* BaCaHf2O6 [Fm-3m]: SevenNet-l3i5 (machine-learned potential) (remark: without LO-TO splitting) highest phonon wavenumber at q = 0 (without LO–TO splitting) 824 cm⁻¹
* Nb3CrC3 [R3m]: SCAN density of electronic states g(E) within roughly 0.2 eV on either side of the Fermi level 0.271 states/eV per atom
* Be2Zn5S7 [R3m], (0001) in-plane biaxial strain of +2%: DFT-HSE06 lattice strain Δd/d0 of the (0001) planes -1.050 %
* TiNi2Al [P4/mmm]: BEEF-vdW formation enthalpy -0.51 eV per atom
* CdSnAs2 [Ama2]: DFT (LDA) (remark: doubtful: it includes the strain energy of another functional's geometry) configurational energy (I-42d ordering taken as zero) 34.73 meV/atom
* PbHg3S4 [P-43m]: BLYP reciprocal of the direction-averaged inverse hole effective mass 1.532 m_e, G_VRH 8.35 GPa, Hill Young's modulus EH 23.29 GPa, elastic stiffness constant C11 46.21 GPa, elastic stiffness constant C12 32.45 GPa
* rutile RuO2, (001) in-plane biaxial strain of -1%: MACE-MPA-0 (machine-learned potential) strain energy per atom 1.576 meV/atom, half-trace of the in-plane stress tensor (compression negative) -2.313 GPa
* HfSSe [C2/m]: HSE06+D3(BJ) theoretical band gap 1.36 eV